An O atom (bonded to 3 In and 1 Ga; 2.39 Å from the defect) at an O vacancy (charge +2; the missing O was bonded to 3 In and 1 Ga; nearest metals Ga at 2.1 Å, In at 2.3 Å, In at 2.6 Å, In at 2.6 Å and Ga at 3.3 Å) in underdense amorphous InGaZnO4 of density 5.53 g/cm³ was studied in DFT-r2SCAN (remark: such values missed their lab check; a learned potential made the glass; includes a lasting rearrangement of the glass), where its C_Q(¹⁷O) equals 1.09 MHz and its η (EFG) equals 0.29.
Within RPBE//rev-vdW-DF2, the reaction H2* + O* → OH* + H* on Mo(111) (remark: not checked against measurements) is found to have a surface reaction energy ΔE, each adsorbate in its own cell of -0.50 eV.
Within PBEsol (partly with r2SCAN force constants) + T-matrix and Boltzmann transport, a carbon-for-aluminum substitution in cubic AlAs (q = +1, n_def = 1 × 10²⁰ cm⁻³, no scattering by free carriers) (remark: the same calculation in r2SCAN missed its lab check on dopants that give free carriers; the defect's scattering is probably a little low) is found to have a mean phonon-defect scattering rate τ⁻¹ at a frequency of 0.5 THz of 0.0082 ns⁻¹, a mean phonon-defect scattering rate τ⁻¹ at a frequency of 1 THz of 0.22 ns⁻¹, a mean phonon-defect scattering rate τ⁻¹ at a frequency of 1.5 THz of 2.2 ns⁻¹, a mean phonon-defect scattering rate τ⁻¹ at a frequency of 2 THz of 21 ns⁻¹, a mean phonon-defect scattering rate τ⁻¹ at a frequency of 3 THz of 110 ns⁻¹ and a mean phonon-defect scattering rate τ⁻¹ at a frequency of 4 THz of 100 ns⁻¹.
Within scalar-relativistic CCSD(T), an isolated N⁰–Pt⁰ atom pair (lowest potential curve found, separated-atom asymptote set to zero) (remark: not checked against measurements) is found to have an interaction energy ΔE_int at 0.5 Å of 833.4 eV, an interaction energy ΔE_int at 0.6 Å of 458.4 eV and an interaction energy ΔE_int at 0.7 Å of 253.4 eV.
An N atom (bonded to 2 C and Ta; N-C 1.44 to 1.46 Å, N-Ta 2.05 Å) of intact adsorbed Ta(NMe2)5 on clean TiN(100) surface (coverage 0.86 × 10¹⁴ cm⁻²) was studied in PBEsol ΔSCF on r2SCAN+rVV10 geometries (remark: its lab check passed, but had no case like this; the hole is probably overscreened in this small cell), where its BE(N 1s) relative to the Fermi edge with single-line experimental calibration equals 398.75 eV and its ΔBE(N 1s) vs. the substrate peak equals 1.32 eV.
The reaction PH3(g) → PH2* + H* (dissociative adsorption; PH2 goes to the Si atom and H to the P atom) at the two atoms of one dimer (bare Si and bare P) on clean (001) surface of silicon with 2×1 periodicity (2.36 nm² supercell) was studied in transition-state theory on r2SCAN+rVV10 (remark: this method missed its lab check on barriers; a lower path may exist; the adsorbed state is at another site), where its log10 k_ads→TS (k in s⁻¹) at 400 °C equals 5.0, its log10 k_ads→TS (k in s⁻¹) at 600 °C equals 6.8, its log10 k_ads→TS (k in s⁻¹) at 800 °C equals 7.9 and its log10 k_ads→TS (k in s⁻¹) at 1000 °C equals 8.6.
Within scalar-relativistic CCSD(T), an isolated pair of neutral Te and W atoms (lowest electronic state found, classical scattering by the repulsive part of the potential, by centre-of-mass energy) (remark: not checked against measurements; less sure, as one determinant describes the pair poorly) is found to have a transport cross section at 100 eV of 5.76 Å².
Within ωB97M-V//ωB97X-D3(BJ), Cl⁺ elimination from ZrHCl2⁺ in vacuum to yield ZrHCl (remark: not checked against measurements) is found to have a dissociation energy at 0 K of 10.67 eV.
the second transition state in the aqueous cleavage of the V-O bond of VO(OH)2-OVO(OH)2 (a cluster model of V2O5) by F⁻ (3 further explicit waters, etchant at 1 mol/L, a path on which the metal first binds the new group; at this point: 2 H transfers) was studied in B3LYP-D4/C-PCM, where its V-O bond distance (bond to the leaving group) equals 1.855 Å and its imaginary frequency magnitude equals 368 cm^-1.
gaseous ZnMe2(py) (name: dimethyl(pyridine)zinc) was studied in ωB97X-D3(BJ), where its Hirshfeld partial charge on zinc equals 0.41 e, its Hirshfeld charge q(CH3) of each methyl ligand equals -0.29 e and its Hirshfeld charge on the pyridine ligand equals 0.18 e.
An O atom (neighbours Ga at 1.90 Å (which has 4 O), In at 2.24 Å (5 O), In at 2.24 Å (6 O), In at 2.30 Å (6 O)) in amorphous indium-gallium oxide (3:1 In:Ga) (pristine structure from quench run 2, 1 eV line broadening, absolute energy scale set by the measured peak of ZnO) was studied in r2SCAN with a full core hole (remark: such values missed their lab check; a learned potential made the glass), where its oxygen K-edge photoabsorption onset (defined by σ reaching 0.25 Mb) equals 532.20 eV, its O K-edge XAS centroid (528–548 eV) equals 538.13 eV, its oxygen K-edge absorption peak energy (1st of 2 peaks) equals 534.2 eV and its energy of the 2nd of 2 maxima in the oxygen K-edge X-ray absorption spectrum equals 539.0 eV.
Within DFT-r2SCAN, an extra Cu atom in hydrogenated amorphous silicon carbonitride (SiCN:H) with 21% H (charge +1, mean over cells' lowest sites) (remark: the glass is a bond-switching model; the guest binds to a flaw of the glass in some cells) is found to have a Q_B(Cu) of 0.60 e and a net magnetic moment (spin) of 0 μ_B.
Within optB88-vdW//rev-vdW-DF2, Zn(C2H5)(acac) on Cu(111) (acac: acetylacetonate) (remark: the same calculation in rev-vdW-DF2 missed its lab check) is found to have a surface binding energy of the adsorbate, E_b (negative if bound) of -1.37 eV and a formation energy taking Zn(s), CH4(g), H2O(g) and H2(g) as the reference states of 5.41 eV.
Within transition-state theory on r2SCAN+rVV10, the reaction Hf(NMe2)4 → Hf(NMe2)3* + NMe2* (Hf(NMe2)4 = tetrakis(dimethylamido)hafnium) at a full inhibitor layer of butylphosphonic acid (bound by BuPO3H2 → PC4H10O3* + ½ H2; 5.4 per nm²), less one molecule per cell, on bare W(110) (1.48 nm² cell, gas at 10 Pa) (remark: not checked against measurements; from a constrained structure, not a true saddle; the inhibitors move aside, over an unknown barrier; the reference layer relaxed to a lower form; with estimated vibrations) is found to have a log10 A (s⁻¹), reaction from the adsorbed state, 250 °C of 8.2 and a log10(k/s⁻¹) from the adsorbed state at 250 °C of -69.7.
Within transition-state theory on r2SCAN+rVV10, the reaction O-H* + Hf(NMe2)4 → O-Hf(NMe2)3* + HNMe2 (Hf(NMe2)4 = tetrakis(dimethylamido)hafnium) at a full inhibitor layer of (3-aminopropyl)triethoxysilane (bound by APTES + H* → SiC7H18NO2* + C2H6O; 1.4 per nm²) on non-crystalline SiO2 with 4.1 surface OH groups per square nanometer (supercell area 1.45 nm², p_gas = 10 Pa) (remark: not checked against measurements; from a constrained structure, not a true saddle; one patch of a glass that a learned potential made; the slab has a lower form; with estimated vibrations) is found to have an Arrhenius activation energy of the reaction from the adsorbed state at 250 °C of 0.30 eV, a log10 A (s⁻¹), reaction from the adsorbed state, 250 °C of 12.6, a log10(k/s⁻¹) from the adsorbed state at 250 °C of 9.7, a log k_b (base 10, backward reaction, s⁻¹) at 250 °C of 9.0 and a log10 of the probability of reaction per gas-surface collision at 250 °C of -3.3.
the vapor-phase abstraction reaction of InF3 with hydrogen atoms producing InF2 and HF was studied in transition-state theory with Eckart tunneling on ωB97M-V//ωB97X-D3(BJ) (remark: overstated, as the saddle lies below the reactants), where its log10 P_rxn (per collision, T = 100 °C, high-pressure limit) equals -2.0, its log10 P_rxn (per collision, T = 200 °C, high-pressure limit) equals -2.0, its log10 P_rxn (per collision, T = 300 °C, high-pressure limit) equals -1.9 and its log10 P_rxn (per collision, T = 400 °C, high-pressure limit) equals -1.9.